Computed values

1. wurtzite gallium nitride, complex of a substitutional carbon impurity at the gallium site and a substitutional aluminum impurity at the gallium site: DFT-HSE06 net spin moment (charge +2) 1 μB, net spin moment (charge +1) 0 μB
2. diamond cubic silicon, complex of a substitutional zinc dopant and a substitutional zinc dopant: DFT-HSE06 net spin moment (charge +1) 1 μB, net spin moment (charge -1) 1 μB, net spin moment (charge -2) 0 μB
3. monoclinic HfO2 (P21/c), Ba on Hf's site next to Nb on Hf's site: DFT-HSE06 net spin moment (charge -1) 0 μB, net spin moment (charge -2) 1 μB, net spin moment (charge -3) 2 μB
4. zinc-blende SiGe (F$\bar{4}$3m), complex of a vacancy on the germanium sublattice and a substitutional antimony impurity at the silicon site, long-range-ordered alloy: DFT-HSE06 (remark: Sb_Si–v_Ge(-1) can rearrange into a lower defect; Sb_Si–v_Ge can rearrange into a lower defect) net spin moment (charge -1) 0 μB
5. rutile GeO2 (P42/mnm), F on O's site next to N on O's site: DFT-HSE06 (remark: F_O–N_O(+4) may not be converged) net spin moment (charge +4) 0 μB
6. baddeleyite (zirconia), complex of a substitutional nitrogen impurity at the oxygen site and a substitutional lanthanum impurity at the zirconium site: DFT-HSE06 (remark: the host may rearrange around La_Zr–N_O(+6); La_Zr–N_O(+6) may not be converged) net spin moment (charge +6) 0 μB
7. rhombohedral LaAlO3 (R-3c), Hf on Al's site next to Si on Al's site: DFT-HSE06 net spin moment (charge +2) 0 μB
8. bixbyite indium oxide (Ia$\bar{3}$), substitutional titanium impurity at the indium site: DFT-HSE06 net spin moment (charge +1) 0 μB
9. sapphire (alumina), complex of a vacancy on the oxygen sublattice and a substitutional chlorine impurity at the oxygen site: DFT-HSE06 (remark: the host may rearrange around Cl_O–v_O(-1)) net spin moment (charge -1) 0 μB
10. 2H-tungsten diselenide, complex of a substitutional nitrogen impurity at the selenium site and a substitutional molybdenum impurity at the tungsten site: DFT-HSE06 net spin moment (charge 0) 1 μB, net spin moment (charge -1) 0 μB
11. β-gallium oxide (C2/m), complex of a vacancy on the gallium sublattice and a substitutional nitrogen impurity at the oxygen site: DFT-HSE06 (remark: N_O–v_Ga can rearrange into a lower defect) net spin moment (charge +4) 0 μB, net spin moment (charge +3) 1 μB, net spin moment (charge -3) 1 μB
12. ZB indium phosphide, complex of a vacancy on the phosphorus sublattice and a substitutional beryllium impurity at the indium site: DFT-HSE06 net spin moment (charge +2) 0 μB, net spin moment (charge 0) 0 μB
13. monoclinic InGaZnO$_4$ (IGZO) (P2/m), vacancy on the zinc sublattice, long-range-ordered alloy: DFT-HSE06 (remark: the host may rearrange around v_Zn(+1); a lower state of v_Zn(+1) may be missing) net spin moment (charge +1) 1 μB
14. beta-silicon carbide, complex of a hydrogen interstitial defect and a vacancy on the carbon sublattice: DFT-HSE06 net spin moment (charge +1) 0 μB, net spin moment (charge 0) 1 μB
15. zinc-blende GaAs (F-43m), Si on Ga's site next to interstitial H: DFT-HSE06 net spin moment (charge +2) 0 μB, net spin moment (charge 0) 0 μB
16. low quartz (silica), complex of a substitutional nitrogen impurity at the oxygen site and a substitutional carbon impurity at the oxygen site: DFT-HSE06 (remark: C_O–N_O(-1) has rearranged away from the named sites; C_O–N_O(-1) may not be converged) net spin moment (charge -1) 0 μB